Simulation summary

orthorhombic Ca2NiRhZn in Imm2, pressure: 3 GPa by HISS → density of states within about 0.2 eV of the Fermi energy 0.292 states/eV per atom
rhombohedral AlNb2V3 in R-3m, +1.2% isotropic strain within the (11-20) plane by HSE06 hybrid DFT → density of states within about 0.2 eV of the Fermi energy 0.780 states/eV per atom, total energy per atom referenced to zero strain 3.020 meV per atom, avg. in-plane stress (+ = tension) 2.550 GPa
orthorhombic Ir5Ta3 in Amm2 by r2SCAN meta-GGA → density of states within about 0.2 eV of the Fermi energy 0.506 states/eV per atom
orthorhombic Nb in Fddd by r2SCAN meta-GGA → density of states within about 0.2 eV of the Fermi energy 1.060 states/eV per atom, ⟨vF⟩ 5.846 10⁵ m/s
cubic HfOZr3 in Pm-3m by DFT-LDA → density of states within about 0.2 eV of the Fermi energy 0.791 states/eV per atom
tetragonal In2Rh in I4/mcm by WC (remark: doubtful) → density of states within about 0.2 eV of the Fermi energy 0.530 states/eV per atom
tetragonal Cd9Li in P4/mmm, in the Ag9Li lattice by r2SCAN meta-GGA → density of states within about 0.2 eV of the Fermi energy 0.285 states/eV per atom
cubic Hf2RhRu in Fm-3m by DFT (PBEsol) → density of states within about 0.2 eV of the Fermi energy 0.741 states/eV per atom, ⟨vF⟩ 4.103 10⁵ m/s, intraband plasma frequency ωp (isotropic average) 5.434 eV, product of resistivity and electron mean free path, averaged over directions 8.968 10⁻¹⁶ Ω m²
tetragonal Ga2HfZn in P4/mmm, in the TiZnGa2 lattice by HSE06 hybrid DFT → density of states within about 0.2 eV of the Fermi energy 0.199 states/eV per atom, ⟨vF⟩ 10.40 10⁵ m/s
Hg2Ag3 in C2/m, on the lattice of Au2Ag3 by r2SCAN meta-GGA → density of states within about 0.2 eV of the Fermi energy 0.245 states/eV per atom
InZrAg in P63/mmc, on the lattice of MgZrAg by r2SCAN meta-GGA → density of states within about 0.2 eV of the Fermi energy 0.667 states/eV per atom, intraband plasma frequency ωp (isotropic average) 4.739 eV, basal-plane Drude plasma energy ħω_p 2.741 eV, bare c-axis plasma frequency ωp,c 7.234 eV, product of resistivity and electron mean free path, averaged over directions 11.61 10⁻¹⁶ Ω m², in-plane ρλ product 30.68 10⁻¹⁶ Ω m²
TiGaSi in Cmcm, at 12 GPa by SCAN+rVV10 → density of states within about 0.2 eV of the Fermi energy 0.430 states/eV per atom
tetragonal CCu2Ru2Y in P4/mmm, in the YRu2Zn2C lattice by DFT (PBEsol) → density of states within about 0.2 eV of the Fermi energy 0.812 states/eV per atom, intraband plasma frequency ωp (isotropic average) 3.376 eV, basal-plane Drude plasma energy ħω_p 3.369 eV, bare c-axis plasma frequency ωp,c 3.389 eV, product of resistivity and electron mean free path, averaged over directions 12.82 10⁻¹⁶ Ω m², in-plane ρλ product 12.30 10⁻¹⁶ Ω m²
A15 InNb3, pressure: 3 GPa by optB88-vdW → density of states within about 0.2 eV of the Fermi energy 1.555 states/eV per atom
cubic AuMoNb2 in Fm-3m by DFT-LDA → density of states within about 0.2 eV of the Fermi energy 0.978 states/eV per atom, ⟨vF⟩ 3.389 10⁵ m/s, C11 209.8 GPa, C12 235.1 GPa, C44 72.57 GPa
tetragonal CGa2Ti6 in P4/mmm, ε_[001] = +2%, uniaxial by HSE06 hybrid DFT → density of states within about 0.2 eV of the Fermi energy 0.638 states/eV per atom, total energy per atom referenced to zero strain 2.984 meV per atom, longitudinal stress in uniaxial tension (+) or compression (−) 3.236 GPa
Ti3MoNi2 in P4/mmm by r²SCAN+rVV10 → density of states within about 0.2 eV of the Fermi energy 1.067 states/eV per atom
trigonal AgCu2 in P-3m1 by PBEsol+D3 (remark: doubtful) → density of states within about 0.2 eV of the Fermi energy 0.327 states/eV per atom
tetragonal B3InP4 in P-4m2 by DFT (PBEsol) → density of states within about 0.2 eV of the Fermi energy 0.102 states/eV per atom, G_VRH 82.14 GPa, VRH-averaged elastic modulus E 203.6 GPa, C11 234.3 GPa, C12 66.01 GPa, C13 78.94 GPa
TiWAlC in P-3m1 by HSE06 hybrid DFT → density of states within about 0.2 eV of the Fermi energy 0.235 states/eV per atom, G_VRH 136.5 GPa, VRH-averaged elastic modulus E 327.2 GPa, C11 339.3 GPa, C12 64.16 GPa, C13 121.9 GPa
tetragonal In2Ru in P4/mmm by HSE06 hybrid DFT → density of states within about 0.2 eV of the Fermi energy 0.332 states/eV per atom, ⟨vF⟩ 9.605 10⁵ m/s
Co2Si in Fm-3m, +2% biaxial strain in the (001) plane, other dimensions held by DFT (PBEsol) → density of states within about 0.2 eV of the Fermi energy 1.474 states/eV per atom, ⟨vF⟩ 2.896 10⁵ m/s, spin polarisation in the vicinity of the Fermi level -41.57 %, largest local spin magnetic moment μ_spin 0.302 μB, total energy per atom referenced to zero strain 13.02 meV per atom, avg. in-plane stress (+ = tension) 8.310 GPa
rhombohedral AlCTi2 in R-3m, -1.5% isotropic strain within the (11-20) plane by AM05 → density of states within about 0.2 eV of the Fermi energy 0.366 states/eV per atom, ⟨vF⟩ 3.921 10⁵ m/s, total energy per atom referenced to zero strain 6.706 meV per atom, avg. in-plane stress (+ = tension) -5.257 GPa
trigonal Ba2Cu in P-3m1 by HSE06 hybrid DFT → density of states within about 0.2 eV of the Fermi energy 0.813 states/eV per atom, ⟨vF⟩ 4.343 10⁵ m/s